First-principles data

| Crystal | Case | Functional | Remark | Zr 3d5/2 core-electron binding energy (CEBE) from the adsorbate-free substrate's vacuum level on a scale anchored to one measured line [eV] |
|---|---|---|---|---|
| ZrO2(-111) (monoclinic, hydroxylated, bridging OH at 4.5 nm⁻²) | Zr atom (in C9H17N2Zr; bonded to 2 N and 5 C, and to 2 O of the surface) of the adsorbed product of the step O-H* + ZrCp(NMe2)3 → O-Zr(C5H5)(NMe2)2* + HNMe2, coverage 0.75 per nm² | r2SCAN ΔSCF on r2SCAN+rVV10 geometries | its lab check passed, but had no case like this; its calibration, in a metal, may not carry over; the product may have lower forms; less sure for a transition metal in a compound | 185.68 |